Compound	System	Method	Remark	Result
Ru(Me-amd)2(CO)2 adsorbed on Ru(0001) precovered with 15.7 Zn per nm²	1.59 nm² cell, Me-amd: N,N'-dimethylacetamidinate	rev-vdW-DF2	-	longest Ru-N bond length within the adsorbate 2.14 Å; longest C-N bond length within the adsorbate 1.44 Å; C-C bond length within the adsorbate 1.50 Å; longest Ru-C bond length within the adsorbate 1.87 Å; longest C-O bond length within the adsorbate 1.17 Å
SiC (4H polytype, (11-20) face, H-covered)	reaction CH4(g) + H* → CH3* + H2(g) (exchange with a surface group; the two bonds swap partners) at a surface Si atom, 1.07 nm² supercell	HSE06-D3(BJ)//r2SCAN+rVV10	not checked against measurements	adsorption energy before reaction (negative if bound) -0.16 eV; reaction energy (from the separated reactants to the separated products) 0.30 eV; reaction energy (from the separated reactants to the adsorbed products, before desorption) 0.24 eV; desorption energy of the gaseous product 0.07 eV